Computed values

## O vacancy with added N near the amorphous Al2O3/amorphous InGaZnO4 interface, at a depth of 0.2 Å in amorphous InGaZnO4 from interface 1
HISS results
remark: one site in one model; the glass itself may hold the carrier; the defect moves or rebonds away from this site; includes a wider rearrangement of the stack; its depth differs with its charge; the same calculation in HSE06 missed its lab check
(+5/0) charge transition level above the a-InGaZnO4 VBM: 2.75 eV
(+4/-1) charge transition level above the a-InGaZnO4 VBM: 2.90 eV

## V_O near the a-SiO2/a-InGaZnO4 interface, model 2, at a depth of 3.2 Å in amorphous InGaZnO4 from interface 1
HISS results
remark: one site in one model; one charge is only metastable; the glass itself may hold the carrier; the defect moves or rebonds away from this site; a lower state of another sort isn't counted; an unsure charge correction; a lower structure may be missing; the same calculation in HSE06 missed its lab check
(+2/+1) charge transition level above the a-InGaZnO4 VBM: 4.03 eV